Calculated properties

MgPt5Bi (P4/mmm)
functional: r²SCAN
remark: metallic, and in good metals electrons carry most of the heat
B/G: 2.74
vl: 3.94 km/s
transverse sound velocity: 1.95 km/s
Debye sound velocity vD: 2.19 km/s
Debye temp.: 251 K
κph,min: 0.64 W/m-K

CuSn(NH3)2(OH)6 (P-1)
functional: r2SCAN+rVV10
B/G: 2.43
vl: 4.53 km/s
transverse sound velocity: 2.34 km/s
Debye sound velocity vD: 2.62 km/s
Debye temp.: 397 K
κph,min: 1.3 W/m-K

calcium stannate (CaSnO3) (P21/c)
functional: r²SCAN
B/G: 2.54
vl: 6.08 km/s
transverse sound velocity: 3.09 km/s
Debye sound velocity vD: 3.46 km/s
Debye temp.: 440 K
κph,min: 1.2 W/m-K
experiment: CaSnO3 (orthorhombic, Pnma): longitudinal speed of sound 6.97 km/s (polycrystal); CaSnO3 (perovskite structure, Pnma): transverse speed of sound 3.87 km/s (polycrystal)

K2IrCl5·H2O (Pnma)
functional: r²SCAN
B/G: 2.11
vl: 2.97 km/s
transverse sound velocity: 1.60 km/s
Debye sound velocity vD: 1.78 km/s
Debye temp.: 192 K
κph,min: 0.45 W/m-K